DFT results

| Crystal | System | Theory | Remark | Nearest-neighbor distance from the molecule's Cl to surface Si [Å] | Height of the precursor's Mo relative to the undisturbed layer's topmost non-H atom [Å] | Total Bader charge of the adsorbed molecule [e] |
|---|---|---|---|---|---|---|
| a-SiO2 with an OH site density of 4.1 sites/nm² | MoCl5 adsorbed on a full inhibitor layer of (dimethylamino)trimethylsilane (bound by SiMe3(NMe2) + H* → SiC3H9* + C2H7N; 2.8 per nm²), less one molecule per cell,, simulation cell cross-section 1.45 nm² | r²SCAN+rVV10 | one patch of a glass that a learned potential made; the slab has a lower form | 3.53 | 0.4 | 0.00 |